We ran r²SCAN on orthorhombic UIn5 (space group Cmmm) and found that its highest magnetic moment on any atom is 2.73 Bohr magnetons, its μ_0M_s is 0.00 T, its magnitude of the spin polarisation of the Fermi-level density of states is 0.0 % and its lowest energy among non-FM spin configurations, referenced to FM is -16.8 meV per magnetic atom.
When the (1 0 3) surface plane of tetragonal ThCu2Ge2 (space group I4/mmm) is calculated with RPBE, the DFT-RPBE adsorption energy E_ads of H is 0.15 eV, the ΔE_CH3* (RPBE) is 1.02 eV and the difference in adsorption energy (H minus CH3) calculated with the RPBE functional is -0.87 eV.
We ran PBE on the (331) surface of BaSrPt (space group F-43m) and found that its surface energy σ is 0.41 J/m^2.
We ran r²SCAN on tetragonal BaPbTi2O6 (space group P4mm) and found that its total magnetic moment per atom is 0.00 μB per atom.
We ran PBEsol on hexagonal Rh2Pt3Ga (space group P63/mcm) and found that its atomic volume is 14.4 Å³ per atom.
We ran VASP (PBEsol, Makov-Payne) on the Sn center in Al38Ga8In2N48 at +0.6% lattice strain and found that its (+/−) transition level depth is 0.0164 eV, its U_eff is 0.0635 eV and its optical ionisation energy is 1.14 eV.
We ran Band-to-band tunnelling model with HSE06 gap and PBE momentum matrix elements on a 20-micron zincblende BP film with a doping level of 2 x 10^15 cm^-3 (remark: an upper limit) and found that its log10 of the tunneling current density at breakdown is -20 A/cm².
We ran r²SCAN on tetragonal SmNi2Si2 (space group I4/mmm) and found that its crystal density is 7.06 g cm⁻³, its decomposition energy ΔEd (compound minus competing phases) is -70 meV/atom and its total density of states (TDOS) at EF is 0.61 per eV per atom.